We ran r2SCAN+rVV10 on the (001) facet of CuIn<sub>2</sub>AsTe<sub>2</sub> in I-4m2, tetragonal (top layer half a plane of Cu, then Te, from the bulk band edges) and found that its VBM depth below vacuum is 4.73 eV.